Calculated properties

formula & system & method & total dipole moment [D] \\
\hline
gaseous Si(NMe2)(OMe) & name: (dimethylamido)(methoxo)silicon & ωB97M-V without VV10//ωB97X-D3(BJ) & 0.69 \\